Calculated properties

We ran HSE06@PBE on Al₃As₂Sb [P3m1, trigonal] (+1.5% [0001] uniaxial strain) and found that its calculated Eg is 1.3 eV.